Simulation summary

When orthorhombic Ba4Zn3Ga (Pmm2) is calculated with r2SCAN+rVV10, the mean atomic volume is 33.7 A^3/atom. When Zr4AuIn3 (P4/mmm) is calculated with r2SCAN, the mean atomic volume is 21.2 A^3/atom. When orthorhombic Ti2AlSi3 (Amm2) is calculated with r2SCAN, the ρ(300 K) for 8 nm × 8 nm wire (r2SCAN, SOC-corrected where applicable) is 29.7 μΩ cm, the Drude relaxation time at 300 K (r2SCAN, with any spin-orbit correction) is 20.9 fs, the phonon-limited resistivity at 77 K from the Ziman formula (r2SCAN, including any spin-orbit correction) is 1.43 μΩ cm, the ωp (r2SCAN + SOC correction, if any) is 3.35 eV, the relative increase in electron-phonon resistivity with temperature at 300 K in r²SCAN (spin-orbit correction included, if any) is 0.425 % per K and the ratio of worst-direction to best-direction resistivity in r2SCAN, after any SOC correction is 2.73. We ran r2SCAN+U on orthorhombic CoCrO4 (Cmcm) (remark: without scattering by spins) and found that its r2SCAN+U phonon thermal conductivity in the a direction at 300 K from Boltzmann transport theory is 10.69 W m-1 K-1, its b-axis lattice thermal conductivity κl at T = 300 K from Boltzmann transport theory at the r²SCAN+U level is 7.52 W m-1 K-1, its lattice thermal conductivity along the c axis at 300 K (BTE, r2SCAN+U) is 7.40 W m-1 K-1, its largest eigenvalue of κ_lat (r2SCAN+U, phonon BTE, T = 300 K) is 10.69 W m-1 K-1 and its average κL at 300 K without isotope scattering (r2SCAN+U, phonon BTE) is 8.56 W m-1 K-1. When monoclinic TiV2O6 (Cm) is calculated with r2SCAN+U, the ρ is 4.15 g/cm^3 and the formation energy with respect to competing phases is 91 meV/atom. When orthorhombic W11MoO36 (Pmmm) is calculated with r2SCAN+U, the mean atomic volume is 14.9 A^3/atom. We ran PBEsol, Reuss's bound at 300 K on orthorhombic Mg2Co5B4 (Fmmm) and found that its BR (300 K, PBEsol) is 173.2 GPa. We ran HSE06 on orthorhombic Ga2AlN3 (Imm2) and found that its a-axis lattice thermal conductivity at 300 K (BTE, HSE06) is 152.21 W m-1 K-1, its HSE06 phonon thermal conductivity in the b direction at 300 K from Boltzmann transport theory is 115.28 W m-1 K-1, its phonon thermal conductivity along c at 300 K from Boltzmann transport calculations with the HSE06 hybrid functional is 118.38 W m-1 K-1, its κ-weighted median phonon MFP (HSE06, BTE, 300 K) is 377.7 nm, its mean phonon thermal conductivity κph at 300 K for isotopically pure material (Boltzmann transport, HSE06) is 138.88 W m-1 K-1 and its 4-phonon scattering normalised by total scattering for heat-transporting modes at 300 K (phonon Boltzmann equation, HSE06 hybrid DFT) is 2.4 %. When Cu2ZnSiTe2Se2 (C2) is calculated with Boltzmann equation in r2SCAN, the relative coherence contribution to the lattice thermal conductivity at 300 K (r2SCAN) is 1.43 %, the anisotropy factor κ_lat(max)/κ_lat(min) at T = 300 K from the BTE with the r2SCAN meta-GGA is 1.17, the lowest directional κL at 300 K (r2SCAN, phonon BTE) is 5.19 W m-1 K-1, the mean relative phonon linewidth at 300 K (r2SCAN) is 1.7 % and the average κL at 300 K (BTE, r2SCAN) is 5.75 W m-1 K-1. When Sb2Se2S (R-3m) is calculated with r2SCAN with spin-orbit coupling, the E_inv (r2SCAN, negative for inverted bands) is 0.08 eV. When orthorhombic Sr3In2P4 (Pnnm) is calculated with r2SCAN+rVV10, the ρ is 4.27 g/cm^3, the formation energy with respect to competing phases is -12 meV/atom and the cohesive energy per atom is 3.84 eV per atom. When Sr3In2P4 (Pnnm) is measured, the density is 4.28 g/cm³ (orthorhombic, X-ray density). We ran r2SCAN on Zr3TlN (Pm-3m) and found that its ωp,mid/ωp,max (principal values) is 1, its solar absorptivity of a planar surface is 45 %, its light transmittance τv of a layer of thickness 10 nm under daylight illumination is 16 %, its plasmonic quality factor −ε1/ε2 at 633 nm is 0.00, its reflectance at 633 nm is 46 % and its difference in reflectivity between polarization directions at a wavelength of 633 nm is 0 points.